Simulation summary

AlAsN3Sb3 in Pm; DFT-PBEsol; mass density: 5.816 g cm⁻³; average nearest-neighbor distance: 2.075 Å; a: 5.483 Å; b-axis length: 3.171 Å; lattice constant c: 8.596 Å; β angle of the conventional unit cell: 103.5 degrees
Cd2Pb2S3Te in R3m; DFT-r2SCAN; directionally averaged hole effective mass (harmonic mean): 0.954 mₑ
ordered Hf0.5Zr0.5O2 in Pc, -1% biaxial strain in the (001) plane; DFT-PBEsol; mean atomic volume: 11.0 Å^3/atom
Ag3VTe4 in P-43m; DFT (LDA); mean atomic volume: 29.3 Å^3/atom
Si2N2O in Cmc21, +3% biaxial strain in the (001) plane; PET-OMAD-S (machine-learned potential); elastic strain energy: 23.26 meV/atom; mean in-plane stress σ∥ (positive = tensile): 10.29 GPa
AlCdInSe4 in I-4, on the lattice of MgInAlSe4; DFT-HSE06; computed Eg^dir: 2.395 eV
CdI4Nb in C2/m; rVV10; DOS within ~0.2 eV of EF: 0.743 states/eV per atom
Al3AuMg2 in R-3m; DFT-PBEsol (remark: without LO-TO splitting); ω_max(Γ): 431 cm⁻¹